DFT results

[optB88-vdW//rev-vdW-DF2] surface reaction CHNH2_ads → NH2_ads + CH_ads on tetragonal WSi2(112), Si termination (remark: the same calculation in rev-vdW-DF2 missed its lab check; the surface itself rearranges): activation barrier from the adsorbed reactant = 0.58 eV
[RPBE//rev-vdW-DF2] the reaction cyclo[CH2CH2CH2CH2CHCH]* → cyclo[CH2CH2CH2CHCHCH]* + H* on Ir(211): activation barrier from the adsorbed reactant = 0.15 eV, energy of the transition state relative to the gas-phase reactant = -0.70 eV
[optB88-vdW//rev-vdW-DF2] loss of one H atom from adsorbed CH2C to the Mo(110) surface, leaving CHC* and H* (remark: the same calculation in rev-vdW-DF2 missed its lab check; the saddle is mainly another motion than the bond's breaking): activation barrier from the adsorbed reactant = 0.13 eV
[optB88-vdW//rev-vdW-DF2] reaction acac* → CH3C(O)CHC(CH2)O* + H* on Si-terminated NiSi2(111), acac: acetylacetonate (remark: the same calculation in rev-vdW-DF2 missed its lab check): activation barrier from the adsorbed reactant = 0.56 eV
[rev-vdW-DF2] reaction Ti(N(CH3)2)(Cp)* → Ti(N(CH3)2)* + (Cp)* on Al-terminated Al3Ti(110) (remark: this method missed its lab check; the program warned about an electronic state): activation barrier from the adsorbed reactant = 2.28 eV
[RPBE//rev-vdW-DF2] reaction CH3C(CH2)C(CH3)CH3* → dmbd* + H* on Al-terminated RuAl(100), dmbd: 2,3-dimethylbutadiene: activation barrier from the adsorbed reactant = 1.28 eV
[r²SCAN+rVV10//rev-vdW-DF2] elementary step IrCl* → Ir* + Cl* on the Si-terminated (011) facet of IrSi (indexed in the cell with b < a < c) (remark: the same calculation in rev-vdW-DF2 missed its lab check): activation barrier from the adsorbed reactant = 0.36 eV
[rev-vdW-DF2] the reaction CH3C* → CH2C* + H* on Si-terminated tetragonal MoSi2(112) (remark: this method missed its lab check): activation barrier from the adsorbed reactant = 1.30 eV
[rev-vdW-DF2] loss of one F atom from adsorbed CH3F to the surface, forming CH3* and F*, on Al-terminated CuAl2(001) (θ phase) (remark: this method missed its lab check; a structure isn't fully relaxed): activation barrier from the adsorbed reactant = 0.39 eV, energy of the transition state relative to the gas-phase reactant = 0.16 eV
[rev-vdW-DF2] Co(0001): cyclo[CH2CH2CH2CH2CH]* → cyclo[CH2CH2CH2CHCH]* + H* (remark: this method missed its lab check): activation barrier from the adsorbed reactant = 0.13 eV
[RPBE//rev-vdW-DF2] the reaction SiH2Cl* → SiH2* + Cl* on Si-terminated Mo5Si3(110): activation barrier from the adsorbed reactant = 0.91 eV
[r²SCAN+rVV10//rev-vdW-DF2] decomposition of the TaBr adsorbate to Ta and Br adatoms on aluminum-terminated Al3Ta(110) (remark: the same calculation in rev-vdW-DF2 missed its lab check): activation barrier from the adsorbed reactant = 1.14 eV
[rev-vdW-DF2] the reaction Ta(CH3)2Cl2* → Ta(CH3)2Cl* + Cl* on Si-terminated TaSi2(10-12) (remark: this method missed its lab check; the surface itself rearranges): activation barrier from the adsorbed reactant = 0.43 eV
[RPBE//rev-vdW-DF2] reaction Hf(N(CH3)2)(NH)* → Hf(N(CH3)2)* + NH* on Hf/N-terminated HfN(100) (remark: the program warned about an electronic state): activation barrier from the adsorbed reactant = 2.41 eV
[optB88-vdW//rev-vdW-DF2] reaction Al(N(CH3)2)2(EtCp)* → Al(N(CH3)2)(EtCp)* + N(CH3)2* on Al/Ni-terminated NiAl(110) (remark: the same calculation in rev-vdW-DF2 missed its lab check): activation barrier from the adsorbed reactant = 0.66 eV, energy of the transition state relative to the gas-phase reactant = -2.06 eV
[rev-vdW-DF2] the reaction RuO(cymene)* → RuO* + cymene* on Ru(10-15), cymene: p-cymene (remark: this method missed its lab check; a bond is so stretched that an adsorbate may be little more than its pieces; the path may not begin at the reactant's pose): activation barrier from the adsorbed reactant = 0.24 eV